Simulation summary

compound & symmetry & method & rms displacement of Cs along c at 298 K [angstrom] & rms vibrational amplitude of cesium in a direction perpendicular to c at 298 K [angstrom] & rms displacement of Ca along c at 298 K [angstrom] & rms vibrational amplitude of calcium in a direction perpendicular to c at 298 K [angstrom] & rms displacement of F along c at 298 K [angstrom] & rms vibrational amplitude of fluorine in a direction perpendicular to c at 298 K [angstrom] \\
\hline
Cs$_2$CaF$_4$ & I4/mmm & DFT-r2SCAN & 0.126 & 0.141 & 0.111 & 0.091 & 0.147 & 0.155 \\